formula	system	method	remark	segregation energy from a substitutional site in bulk NiSi2 (negative if bound) [eV]
Al on a Ni site at the Σ5 (310)[001] symmetric tilt grain boundary of CaF2-type NiSi2	solute swapped for a Ni atom 0.9 Å from the plane of the boundary, one per 0.92 nm² of boundary area	DFT (r2SCAN)	not checked against measurements	-0.82